DFT results

compound & symmetry & case & method & remark & energy of substitution [eV] \\
\hline
tetragonal Hf3Si2 & P4/mbm & gallium incorporated on the hafnium sublattice (4-fold site), 1/18 substitution & AM05 & doubtful: it includes the strain energy of another functional's geometry & 1.27 \\
B20 CoSi & - & beryllium incorporated on the cobalt sublattice, 1/16 substitution & HSE06 hybrid DFT & doubtful: it includes the strain energy of another functional's geometry & 1.44 \\
tetragonal V2Te & P4/nmm & nitrogen incorporated on the tellurium sublattice, 1/8 substitution & DFT-LDA & doubtful: it includes the strain energy of another functional's geometry & -2.12 \\
kesterite Cu2ZnGeS4 & I-4 & Si substituting for Zn, 1 in 5 & MACE-MPA-0 (machine-learned potential) & - & 1.54 \\
BaSrSn2Se4 & P2/m & Bi substituting for Se (next to 1 Ba, 3 Sn and 2 Sr), 1 in 16 & SevenNet-0 (machine-learned potential) & - & 1.48 \\
rhombohedral VCo2Si3 & R3m & nickel incorporated on the cobalt sublattice (next to 7 Si and 1 V), 1/8 substitution & PET-OMat-S (machine-learned potential) & - & -0.01 \\
ordered inverse spinel Zn2TiO4 & - & scandium incorporated on the titanium sublattice, 1/4 substitution & MACE-MPA-0 (machine-learned potential) & - & 0.43 \\
rhombohedral Ba3SrPt & R-3m & calcium incorporated on the strontium sublattice, 1/7 substitution & SevenNet-l3i5 (machine-learned potential) & - & 0.02 \\
rhombohedral Zr2TiMoC4 & R3m & germanium incorporated on the carbon sublattice (next to 3 Mo and 3 Zr), 1/16 substitution & r2SCAN+SOC & doubtful: the cell, or its vacuum, may be too small for this result & 1.88 \\
orthorhombic BaGa4O7 & Pmn2_1 & zinc incorporated on the gallium sublattice (site 2 of 2), 1/16 substitution & HSE06 hybrid DFT & - & 3.55 \\
orthorhombic CuSiO3 & Pmma & magnesium incorporated on the silicon sublattice, 1/8 substitution & r2SCAN+rVV10 & not the ground state & 3.60 \\
triclinic ordered GaTe0.375Se0.5S0.125 & P1 & bismuth incorporated on the selenium sublattice (site 3 of 4), 1/8 substitution & HSE06+D3(BJ) & doubtful: it includes the strain energy of another functional's geometry & 2.37 \\